{"formula": "MoSi2", "case": "step along [1-10] on the (110) surface, C11b structure, unreconstructed, one layer high, from the vicinal (2 2 -1) surface with terraces 15.6 Å wide, lowest-energy edge termination in PBEsol at midway chemical potentials, whose least coordinated atom is Si with 5 neighbours, with 1 more Si atom per period than the crystal and its terraces would have", "xc": "PBEsol", "decrease in step formation energy per step period upon structural relaxation [meV]": 102, "excess broken bonds over the flat terrace per repeat unit of the step edge (bond length ≤ 3.13 Å)": 4, "unit cell length along the step edge [angstrom]": 4.51, "step height [angstrom]": 2.26}
{"formula": "nickel disilicide (NiSi2)", "case": "close-packed A-step edge (square microfacet) on the (111) face, fluorite phase, monolayer step from vicinal (112), unreconstructed 8.8 Å terraces topped by an intact Si-Ni-Si triple layer, edge termination ranked second in stability by PBEsol at the middle of the chemical potential range, its most undercoordinated atom Si with 5 neighbors, 1 extra Si per repeat unit beyond bulk and terraces", "xc": "PBEsol", "decrease in step formation energy per step period upon structural relaxation [meV]": 163, "excess broken bonds over the flat terrace per repeat unit of the step edge (bond length ≤ 2.80 Å)": 2.67, "unit cell length along the step edge [angstrom]": 3.81, "step height [angstrom]": 3.11}
{"formula": "NiAl", "sg": "Pm-3m", "case": "step along [010] on the Al-ended (100) surface, unreconstructed, one layer high, from the vicinal (201) surface with terraces 5.7 Å wide, lowest-energy edge termination in PBEsol at midway chemical potentials, whose least coordinated atom is Al with 8 neighbours, with 0.5 fewer Al atoms per period than the crystal and its terraces would have", "xc": "PBEsol", "decrease in step formation energy per step period upon structural relaxation [meV]": 94, "excess broken bonds over the flat terrace per repeat unit of the step edge (bond length ≤ 2.98 Å)": 2, "unit cell length along the step edge [angstrom]": 2.86, "step height [angstrom]": 2.86}
{"formula": "copper (Cu)", "sg": "Fm-3m, No. 225", "case": "close-packed B-type step (triangular microfacet) on the (111) surface, one atomic layer in height, derived from (775) without reconstruction, steps separated by terraces of width 13.8 Å", "xc": "PBEsol", "decrease in step formation energy per step period upon structural relaxation [meV]": 42, "excess broken bonds over the flat terrace per repeat unit of the step edge (bond length ≤ 3.03 Å)": 2, "unit cell length along the step edge [angstrom]": 2.52, "step height [angstrom]": 2.06}
{"formula": "RuAl", "sg": "Pm-3m", "case": "step along [1-11] on the (110) surface, unreconstructed, one layer high, from the vicinal (5 4 -1) surface with terraces 10.9 Å wide", "xc": "PBEsol", "decrease in step formation energy per step period upon structural relaxation [meV]": 190, "excess broken bonds over the flat terrace per repeat unit of the step edge (bond length ≤ 3.09 Å)": 4, "unit cell length along the step edge [angstrom]": 5.16, "step height [angstrom]": 2.11}
{"formula": "cobalt (Co)", "sg": "P63/mmc, No. 194", "case": "open step edge parallel to [1-100] between (0001) terraces, non-reconstructed (11-28) vicinal with single-height steps separating terraces of width 4.9 Å, per-step average over the alternating pair", "xc": "PBEsol", "decrease in step formation energy per step period upon structural relaxation [meV]": 81, "excess broken bonds over the flat terrace per repeat unit of the step edge (bond length ≤ 2.92 Å)": 4, "unit cell length along the step edge [angstrom]": 4.25, "step height [angstrom]": 1.98}
{"formula": "ruthenium (Ru)", "sg": "P63/mmc, No. 194", "case": "[-12-10] step on the (10-10) surface, (40-41) vicinal slab, no reconstruction, step height 1 layer, terrace width 16.9 Å, short first interlayer spacing on the terrace, second-lowest-energy step-edge termination (PBEsol), minimum coordination number 6 at Ru", "xc": "PBEsol", "decrease in step formation energy per step period upon structural relaxation [meV]": 296, "excess broken bonds over the flat terrace per repeat unit of the step edge (bond length ≤ 3.15 Å)": 3, "unit cell length along the step edge [angstrom]": 2.69, "step height [angstrom]": 2.33}
{"formula": "Al", "sg": "Fm-3m", "case": "B step (close-packed, with a triangular microfacet) on the (111) surface, unreconstructed, one layer high, from the vicinal (221) surface with terraces 8.2 Å wide", "xc": "PBEsol", "decrease in step formation energy per step period upon structural relaxation [meV]": 27, "excess broken bonds over the flat terrace per repeat unit of the step edge (bond length ≤ 3.41 Å)": 2, "unit cell length along the step edge [angstrom]": 2.84, "step height [angstrom]": 2.32}
{"formula": "tungsten disilicide (WSi2)", "case": "[1-10] step on the (110) surface, C11b structure, unreconstructed, one layer high, from the vicinal (3 3 -2) surface with terraces 11.7 Å wide, lowest-energy edge termination in PBEsol at midway chemical potentials, whose least coordinated atom is Si with 5 neighbours, with 1 more Si atom per period than the crystal and its terraces would have", "xc": "PBEsol", "decrease in step formation energy per step period upon structural relaxation [meV]": 91, "excess broken bonds over the flat terrace per repeat unit of the step edge (bond length ≤ 3.13 Å)": 4, "unit cell length along the step edge [angstrom]": 4.53, "step height [angstrom]": 2.27}
{"formula": "Ta", "sg": "Im-3m", "case": "step along [001] on the (110) surface, unreconstructed, one layer high, from the vicinal (320) surface with terraces 11.6 Å wide", "xc": "PBEsol", "decrease in step formation energy per step period upon structural relaxation [meV]": 256, "excess broken bonds over the flat terrace per repeat unit of the step edge (bond length ≤ 3.41 Å)": 2, "unit cell length along the step edge [angstrom]": 3.28, "step height [angstrom]": 2.32}
{"formula": "CoSi2", "case": "A step (close-packed, with a square microfacet) on the (111) surface, fluorite structure, unreconstructed, terrace ending in a whole Si-Co-Si layer, one layer high, from the vicinal (113) surface with terraces 5.4 Å wide, second lowest-energy edge termination in PBEsol at midway chemical potentials, whose least coordinated atom is Si with 5 neighbours, stoichiometric", "xc": "PBEsol", "decrease in step formation energy per step period upon structural relaxation [meV]": 19, "excess broken bonds over the flat terrace per repeat unit of the step edge (bond length ≤ 2.76 Å)": 2.67, "unit cell length along the step edge [angstrom]": 3.76, "step height [angstrom]": 3.07}
{"formula": "titanium nitride (TiN)", "sg": "Fm-3m, No. 225", "case": "[011] step on the (100) surface, single-height unreconstructed steps separated by 10.4 Å terraces on (7 -1 1), edge termination ranked second in stability by PBEsol at the centre of the chemical potential window, lowest coordination number 3 on Ti, 0.5 N atoms missing per period with respect to bulk and terraces", "xc": "PBEsol", "decrease in step formation energy per step period upon structural relaxation [meV]": 249, "excess broken bonds over the flat terrace per repeat unit of the step edge (bond length ≤ 2.53 Å)": 2, "unit cell length along the step edge [angstrom]": 2.98, "step height [angstrom]": 2.11}
{"formula": "rhodium (Rh)", "sg": "Fm-3m, No. 225", "case": "close-packed B-type step (triangular microfacet) on the (111) surface, one atomic layer in height, derived from (221) without reconstruction, steps separated by terraces of width 7.7 Å", "xc": "PBEsol", "decrease in step formation energy per step period upon structural relaxation [meV]": 92, "excess broken bonds over the flat terrace per repeat unit of the step edge (bond length ≤ 3.20 Å)": 2, "unit cell length along the step edge [angstrom]": 2.67, "step height [angstrom]": 2.18}
{"formula": "molybdenum (Mo)", "sg": "Im-3m, No. 229", "case": "step running along [01-1] that results from misorientation towards (111) on the (211) surface, one atomic layer in height, derived from (533) without reconstruction, steps separated by terraces of width 14.4 Å", "xc": "PBEsol", "decrease in step formation energy per step period upon structural relaxation [meV]": 91, "excess broken bonds over the flat terrace per repeat unit of the step edge (bond length ≤ 3.25 Å)": 1.33, "unit cell length along the step edge [angstrom]": 4.42, "step height [angstrom]": 1.28}
{"formula": "iridium (Ir)", "sg": "Fm-3m, No. 225", "case": "[011] step on the (100) surface, one atomic layer in height, derived from (3 -1 1) without reconstruction, steps separated by terraces of width 4.1 Å", "xc": "PBEsol", "decrease in step formation energy per step period upon structural relaxation [meV]": 78, "excess broken bonds over the flat terrace per repeat unit of the step edge (bond length ≤ 3.25 Å)": 1, "unit cell length along the step edge [angstrom]": 2.71, "step height [angstrom]": 1.92}
{"formula": "W", "sg": "Im-3m", "case": "step along [001] on the (110) surface, unreconstructed, one layer high, from the vicinal (320) surface with terraces 11.2 Å wide", "xc": "PBEsol", "decrease in step formation energy per step period upon structural relaxation [meV]": 240, "excess broken bonds over the flat terrace per repeat unit of the step edge (bond length ≤ 3.28 Å)": 2, "unit cell length along the step edge [angstrom]": 3.16, "step height [angstrom]": 2.23}
{"formula": "scandium trialuminide (Al3Sc)", "case": "open step edge parallel to [11-2] between (111) terraces, L12 structure, unreconstructed, one layer high, from the vicinal (243) surface with terraces 8.6 Å wide, lowest-energy edge termination in PBEsol at midway chemical potentials, whose least coordinated atom is Sc with 6 neighbours, with 0.33 more Sc atoms per period than the crystal and its terraces would have", "xc": "PBEsol", "decrease in step formation energy per step period upon structural relaxation [meV]": 53, "excess broken bonds over the flat terrace per repeat unit of the step edge (bond length ≤ 3.46 Å)": 8, "unit cell length along the step edge [angstrom]": 9.98, "step height [angstrom]": 2.35}